DFT results

GaMe3 adsorbed on aminated monoclinic HfO2(001), with 3.8 bridging NH2 and 3.8 bridging OH per nm², non-dissociative adsorption, θ = 0.95 nm⁻² by RPBE-D3//r2SCAN+rVV10 (remark: not checked against measurements; the surface is metastable, as it has a lower form) => E_ads (negative for stable adsorption) -0.87 eV
bare rutile TiO2(110), ordered monolayer of the thiol C4H10S (R-SH → RS* + H*, R = butyl, H* on a surface anion), 3.49 molecules per square nanometre, with 2 in the computational cell by BEEF-vdW on rev-vdW-DF2 geometries (remark: not checked against measurements; sensitive to the slab's thickness; protons moved, so the layer isn't quite the equation's product) => SAM formation energy per molecule vs the unfunctionalized surface and gas-phase precursor (negative if exothermic) -0.73 eV
gas-phase dissociative ionization e⁻ + InCp → In⁺ + Cp + 2 e⁻ by r2SCAN-D4//ωB97X-D3(BJ) (remark: not checked against measurements) => thermodynamic threshold energy at 0 K 9.03 eV
Ir(111), with a quarter layer of O in fcc hollows (2×2), Cl atom (bonded to Ir of the surface) of reacted Cl2 (split into 2 × Cl (on Ir)), coverage 0.98 per nm² by r2SCAN ΔSCF on r2SCAN+rVV10 geometries (remark: not checked against measurements; other products may be lower) => Cl 2p3/2 binding energy plus the adsorbate-free surface's work function, minus the same level's binding energy for Cl bonded to Cl in gas-phase Cl2 -5.40 eV, Cl 2p3/2 core-level shift in the initial-state approximation (referenced to Cl bonded to Cl in gas-phase Cl2, with the pre-adsorption work function added) -1.63 eV, ΔBE_final-state(Cl 2p3/2) relative to Cl bonded to Cl in Cl2(g) after adding Φ of the adsorbate-free surface -3.77 eV
gas-phase bond fission of As(O)H yielding AsO + H by ωB97M-V//ωB97X-D3(BJ) (remark: not checked against measurements) => bond strength (BDE, 0 K) 2.48 eV
Si(110) with a monolayer of H (one on each outermost Si atom), etch step (*Si)(*SiH)2SiH + HCl(g) → (*Si)(*SiH)SiHCl + *SiH2 (HCl breaking the Si-Si chain bond), 1.25 nm² surface cell by r2SCAN+rVV10 (remark: not checked against measurements) => energy of adsorption before reaction (negative = favourable) -0.14 eV, relative energy of the product (separated reactants = 0) 0.13 eV
theta-alumina, substitutional F impurity at the O site (FO), charge 0, spin 1/2, on the O site with 3 Al at a mean 1.79 Å, about Cs symmetry, nucleus: O with 3 Al at 1.76 to 1.87 Å, 3.05 Å from the atom with the most spin by PBEsol on HSE06 geometries (remark: this charge is never the stable one) => a_iso(¹⁷O) -33.0 MHz, uniaxial hyperfine constant b of the oxygen-17 nucleus (A∥ = a + 2b) -3.38 MHz, ¹⁷O quadrupolar coupling constant CQ 2.92 MHz, atomic spin population (Voronoi partitioning) 0.041 electrons
low-density amorphous InGaZnO4 (5.24 g/cm³), In atom (neighbours O at 2.04, 2.17, 2.20 and 2.42 Å; H at 1.79 Å; nearest metal Zn at 3.03 Å; 1.79 Å from the defect) at interstitial H (charge -1; as H on metal; nearest metals In at 1.8 Å, In at 2.8 Å, Ga at 3.0 Å, Zn at 3.2 Å and In at 3.3 Å) by r2SCAN ΔSCF (remark: not checked against measurements; a learned potential made the glass; usually not the lowest form at this charge; includes a lasting rearrangement of the glass; without the cell's charged background, about 0.2 eV higher per unit of positive charge) => In 3d core-level binding energy shift relative to the In average in the defect-free film -0.34 eV
bare W(100), one impact of a neutral 25 eV He atom, incident along the normal, on a line that passes 1.36 Å from W at the top and 1.23 Å from W 1.5 Å below the top, slab at 0 K, depths below the host's highest atom, negative above it by r2SCAN molecular dynamics (remark: one trajectory, not a mean) => distance from the projectile to the nearest atom at 0.4 fs 3.50 Å, distance from the projectile to the nearest atom at 2.2 fs 2.91 Å, distance from the projectile to the nearest atom at 4.1 fs 2.35 Å, distance from the projectile to the nearest atom at 6 fs 1.86 Å, distance from the projectile to the nearest atom at 8 fs 1.50 Å, distance from the projectile to the nearest atom at 10 fs 1.46 Å
OH-terminated amorphous SiO2 (4.1 OH nm⁻²), band of the Si-O stretch of OH bonded to Si (mixed with the motion of the slab's own bonds; the lower in wavenumber of 2 such; one mode per cell) at the reacting site before the step O-H* + SiCl4 → O-SiCl3* + HCl, cell area 1.5 nm² by GGA-PBEsol (remark: not checked against measurements; one small patch, and a learned potential made the glass; less sure, as it couples to atoms that were held; rough, from few k-points) => infrared band strength per cell, summed over the two in-plane axes 77 km/mol
an isolated pair of neutral Sr and Bi atoms, lowest electronic state found, head-on collision, by centre-of-mass energy by scalar-relativistic Hartree-Fock (remark: not checked against measurements) => classical turning point at 1000 eV 0.740 Å, classical turning point at 3000 eV 0.534 Å
gas-phase reaction TaCl2(NH2)3 → TaCl(NH2)3 + Cl by r2SCAN-D4//PBE0-D3(BJ) => bond strength as the dissociation enthalpy at T = 298 K 423.7 kJ/mol
protonolysis reaction SiBr4(g) + CH3OH(g) → SiBr3OCH3(g) + HBr(g) by PBE0-D3(BJ)//ωB97X-D3(BJ) => enthalpy of reaction at 298 K -27.3 kJ/mol
zinc-blende AlAs in F-43m, H on As's site, in the growth that favours it most, with chemical potentials relative to the elements of -0.71 eV for H and -1.25 eV for As by r2SCAN with HSE06 band edges (remark: an unsure finite-size correction; not checked against measurements) => energy of formation for net charge -3 with the electron chemical potential at the VBM 9.86 eV
gas-phase dissociative ionization e⁻ + GaMe2 → GaMe⁺ + CH3 + 2 e⁻ by PBE0-D3(BJ)//ωB97X-D3(BJ) (remark: not checked against measurements) => thermodynamic threshold energy at 0 K 9.17 eV
Ta(HN(CH3)2)(NH) adsorbed on N-terminated ε-TaN(10-11) by rev-vdW-DF2 (remark: this method missed its lab check) => formation energy (reference phases: Ta(s), CH4(g), NH3(g), H2(g)) -0.37 eV
Cl on O's site in amorphous In-Ga oxide (In:Ga = 1:1), at an O site originally bonded to Ga at 1.83 Å, In at 2.09 Å, In at 2.10 Å, Fermi level at the conduction band minimum, against ½Cl2 and ½O2 by r²SCAN (remark: a learned potential made the glass; not checked against measurements; one site in one model; the ion has left its site, so it's more like an interstitial near a neutral vacancy) => E_form, charge state -1 3.06 eV
HfO2-on-SiO2 dielectric stack on the (001) surface of silicon, O atom (bonded to 2 Si at 1.65 to 1.66 Å with an angle of 137°; 2.4 Å from the defect's centre; 0.1 Å into the Si from the Si/SiO2 interface at the channel's upper face) at a Si dangling bond (backed by two Si and one O) with added Br (charge 0; 0.2 Å into the Si from the Si/SiO2 interface at the channel's upper face) in a stack by PBEsol ΔSCF on HSE06 geometries (remark: atoms' shifts narrowly missed their lab check; one small model of the interface; includes this model's interface dipole) => O 1s binding energy shift with respect to the average peak position within the amorphous SiO2 on top of the channel without the defect -0.84 eV, initial-state part of the O 1s shift (relative to the mean line inside the amorphous SiO2 on the channel's upper face without the defect) 0.28 eV, final-state (screening) part of the O 1s shift (relative to the mean line inside the amorphous SiO2 on the channel's upper face without the defect) -1.12 eV
a-In-Zn-O (cation ratio In:Zn = 1:3), O atom (bonded to 2 In and 2 Zn; 3.87 Å from the defect) at an O vacancy holding two H (charge 0; as two H on metals; the missing O was bonded to 1 In and 3 Zn; nearest metals Zn at 1.9 Å, Zn at 2.1 Å, Zn at 2.2 Å, In at 2.3 Å and Zn at 3.0 Å) by r²SCAN (remark: such values missed their lab check; a learned potential made the glass) => ¹⁷O quadrupolar coupling constant C_Q 3.47 MHz, electric field gradient asymmetry parameter 0.17
sinoite (disilicon dinitride oxide), substitutional B impurity at the Si site (BSi), ground-state structure at each charge state q by HSE (remark: the supercell may bias an open shell's anisotropy; not checked against measurements) => (0/-1) charge transition level above the VBM at -1.5% hydrostatic volume change 1.097 eV, (0/-1) charge transition level above the VBM at +1.5% hydrostatic volume change 1.044 eV, CTL (0/-1) referenced to the valence band edge, -2% in-plane biaxial strain on (001) 1.204 eV, CTL (0/-1) referenced to the valence band edge, +2% in-plane biaxial strain on (001) 1.015 eV, defect level E(0/-1) − Ev, uniaxially stressed along [100] to -1% strain 1.100 eV, defect level E(0/-1) − Ev, uniaxially stressed along [100] to +1% strain 1.033 eV
the gas-phase dissociation EtCOMe → CH3CHC(O)CH3 + H, parent molecule: 2-butanone by r2SCAN-D4//ωB97X-D3(BJ) (remark: not checked against measurements) => bond strength (BDE, 0 K) 3.58 eV
Si:HfO2 in the antipolar Pbca phase, 9.38 cation% Si, fully relaxed, single Hf29Si3O64 SQS by r2SCAN+rVV10 => average Bader charge of Si 3.29 e, average Bader charge of Hf 2.73 e, average Bader charge of O -1.39 e
an isolated pair of neutral F and Sc atoms, lowest electronic state found, head-on collision, by centre-of-mass energy by scalar-relativistic Hartree-Fock (remark: not checked against measurements) => classical turning point at 1 eV 1.381 Å, classical turning point at 3 eV 1.327 Å, classical turning point at 10 eV 1.200 Å, classical turning point at 30 eV 1.006 Å, classical turning point at 100 eV 0.765 Å, classical turning point at 300 eV 0.574 Å
electron-attachment-induced fragmentation of vapor-phase GaH3(CO) into GaH2(CO)⁻ and neutral H by r2SCAN-D4//ωB97X-D3(BJ) (remark: not checked against measurements) => thermodynamic threshold energy at 0 K 1.69 eV